Calculated properties

Formula & Space group & Theory & Conduction-band effective mass [m0] \\
\hline
CsTl2AgCl4 & Cmcm & r2SCAN+rVV10 & 0.82 \\
InB5O8(OH)2 & C2 & r2SCAN & 1.40 \\
H4 K2 Pt1 & P42/mnm & r2SCAN & 0.77 \\
Hf1 K2 Se3 & C2/m & r2SCAN+rVV10 & 1.30 \\
elpasolite caesium sodium bismuth chloride & - & r2SCAN+rVV10 & 0.66 \\
Sn2WF8 & C2/m & r2SCAN+U+rVV10 & 20.00 \\
Br1 F2 U1 & Cmcm & r2SCAN+U & 5.60 \\
Na4 O5 Tc1 & P-1 & r2SCAN & 14.00 \\